Simulation summary

AgAuK2S2 in #12, (010) slab, 9.5 Å film; DFT-PBEsol; CBM depth below vacuum: 2.47 eV